HISS predicts that a Cu atom occupying a Hf lattice site in m-HfO2 (net spin 2 μB at charge +1 and 1 μB at charge 0) (remark: the same atoms are lower as another defect; the spin is unsure; the host also self-traps holes; such values missed their lab check) has a vertical photoionisation energy for hole release from charge state +1 of 2.04 eV.